Computed values

Task: estimate the r2SCAN+rVV10 result for Bi₂GeSe₄ [R3̄m, No. 166].
Answer: electron effective mass for density of states calculations 0.24 m_e, conduction band effective density of states Nc at 300 K 2.9e+18 cm^-3, energy separation to the next conduction band 0.67 eV, effective mass of a hole (m*h) 0.32 m_e, hole density-of-states effective mass 0.33 m_e and hole effective density of states (Nv) at 300 K 4.8e+18 cm^-3

Q: What does DFT (r2SCAN) give for Rb₃Sr₂RuO₆ [C2/m, No. 12]?
A: The electron effective mass for density of states calculations is 12 m_e, the conduction band effective density of states Nc at 300 K is 1.1e+21 cm^-3, the energy offset of the next same-spin conduction band is 0.01 eV, the effective mass of a hole (m*h) is 9.1 m_e, the hole density-of-states effective mass is 15 m_e and the hole effective density of states (Nv) at 300 K is 1.5e+21 cm^-3.

Q: What does DFT (r2SCAN) give for Y3Ag4AsS8 [R-3m]?
A: The electron effective mass for density of states calculations is 0.61 m_e, the conduction band effective density of states Nc at 300 K is 1.2e+19 cm^-3, the energy separation to the next conduction band is 1.58 eV, the effective mass of a hole (m*h) is 0.55 m_e, the hole density-of-states effective mass is 2.4 m_e and the hole effective density of states (Nv) at 300 K is 9.5e+19 cm^-3.

Task: estimate the DFT (r2SCAN) result for AgZnF₃ [P4/mbm, No. 127].
Answer: electron effective mass for density of states calculations 0.44 m_e, conduction band effective density of states Nc at 300 K 7.3e+18 cm^-3, energy separation to the next conduction band 4.13 eV, effective mass of a hole (m*h) 5.1 m_e, hole density-of-states effective mass 16 m_e and hole effective density of states (Nv) at 300 K 1.7e+21 cm^-3

Q: What does r2SCAN+rVV10 give for FrMgI₃ [P6₃/mmc, No. 194]?
A: The electron effective mass for density of states calculations is 0.73 m_e, the conduction band effective density of states Nc at 300 K is 1.6e+19 cm^-3, the energy separation to the next conduction band is 0.52 eV, the effective mass of a hole (m*h) is 1.1 m_e, the hole density-of-states effective mass is 1.0 m_e and the hole effective density of states (Nv) at 300 K is 2.6e+19 cm^-3.

Task: estimate the r2SCAN+U result for MnFe₃(PO₄)₄ [Pmn2₁, No. 31].
Answer: electron effective mass for density of states calculations 7.5 m_e, conduction band effective density of states Nc at 300 K 5.1e+20 cm^-3, energy offset of the next same-spin conduction band 0.00 eV, energy separation to the opposite-spin conduction band minimum 0.69 eV, effective mass of a hole (m*h) 6.2 m_e and hole density-of-states effective mass 3.3 m_e

Task: estimate the r2SCAN+rVV10 result for C₉H₁₀BF₃N₃P [P2₁, No. 4].
Answer: electron effective mass for density of states calculations 4.8 m_e, conduction band effective density of states Nc at 300 K 2.6e+20 cm^-3, energy separation to the next conduction band 0.00 eV, effective mass of a hole (m*h) 5.6 m_e, hole density-of-states effective mass 9.1 m_e and hole effective density of states (Nv) at 300 K 6.9e+20 cm^-3

Q: What does r2SCAN+U give for SrFeRhO₆ [P312, No. 149]?
A: The electron effective mass for density of states calculations is 13 m_e, the conduction band effective density of states Nc at 300 K is 1.2e+21 cm^-3, the energy offset of the next same-spin conduction band is 0.15 eV, the effective mass of a hole (m*h) is 12 m_e, the hole density-of-states effective mass is 11 m_e and the hole effective density of states (Nv) at 300 K is 9.2e+20 cm^-3.

Q: What does r2SCAN+rVV10 give for C₁₆H₁₄N₄O [P2₁, No. 4]?
A: The electron effective mass for density of states calculations is 4.2 m_e, the conduction band effective density of states Nc at 300 K is 2.2e+20 cm^-3, the energy separation to the next conduction band is 0.13 eV, the effective mass of a hole (m*h) is 35 m_e, the hole density-of-states effective mass is 19 m_e and the hole effective density of states (Nv) at 300 K is 2.1e+21 cm^-3.

Q: What does r2SCAN+rVV10 give for Fr₂HfS₃ [Cmcm, No. 63]?
A: The electron effective mass for density of states calculations is 2.2 m_e, the conduction band effective density of states Nc at 300 K is 8.4e+19 cm^-3, the energy separation to the next conduction band is 0.77 eV, the effective mass of a hole (m*h) is 0.77 m_e, the hole density-of-states effective mass is 2.4 m_e and the hole effective density of states (Nv) at 300 K is 9.3e+19 cm^-3.

Task: estimate the r2SCAN+U+rVV10 result for Ga₂VBr₂Cl₆ [P3̄, No. 147].
Answer: electron effective mass for density of states calculations 10 m_e, conduction band effective density of states Nc at 300 K 8.3e+20 cm^-3, energy offset of the next same-spin conduction band 0.00 eV, hole density-of-states effective mass 18 m_e, hole effective density of states (Nv) at 300 K 1.9e+21 cm^-3 and energy separation to the next valence band of the same spin 0.06 eV

Task: estimate the r2SCAN+U+rVV10 result for RbVSbI₆ [P312, No. 149].
Answer: electron effective mass for density of states calculations 2.5 m_e, conduction band effective density of states Nc at 300 K 1e+20 cm^-3, energy offset of the next same-spin conduction band 0.01 eV, effective mass of a hole (m*h) 7.0 m_e, hole density-of-states effective mass 4.8 m_e and hole effective density of states (Nv) at 300 K 2.6e+20 cm^-3

Task: estimate the r2SCAN+rVV10 result for Na₂SnTeS₄ [I4̄, No. 82].
Answer: electron effective mass for density of states calculations 2.0 m_e, conduction band effective density of states Nc at 300 K 7.1e+19 cm^-3, energy separation to the next conduction band 0.42 eV, effective mass of a hole (m*h) 5.7 m_e, hole density-of-states effective mass 13 m_e and hole effective density of states (Nv) at 300 K 1.1e+21 cm^-3

Q: What does r2SCAN+U+rVV10 give for Rb2VCl4F2 [C2/m]?
A: The electron effective mass for density of states calculations is 14 m_e, the conduction band effective density of states Nc at 300 K is 1.3e+21 cm^-3, the energy offset of the next same-spin conduction band is 0.00 eV, the effective mass of a hole (m*h) is 14 m_e, the hole density-of-states effective mass is 11 m_e and the hole effective density of states (Nv) at 300 K is 8.7e+20 cm^-3.

Task: estimate the DFT (r2SCAN) result for Na₃YSc₂Se₆ [C2/m, No. 12].
Answer: electron effective mass for density of states calculations 1.6 m_e, conduction band effective density of states Nc at 300 K 5.1e+19 cm^-3, energy separation to the next conduction band 0.23 eV, effective mass of a hole (m*h) 0.66 m_e, hole density-of-states effective mass 1.4 m_e and hole effective density of states (Nv) at 300 K 4e+19 cm^-3

Task: estimate the DFT (r2SCAN) result for AmTiSbO6 [P312].
Answer: electron effective mass for density of states calculations 4.4 m_e, conduction band effective density of states Nc at 300 K 2.3e+20 cm^-3, energy offset of the next same-spin conduction band 0.82 eV, energy separation to the opposite-spin conduction band minimum 0.80 eV, effective mass of a hole (m*h) 8.5 m_e and hole density-of-states effective mass 5.0 m_e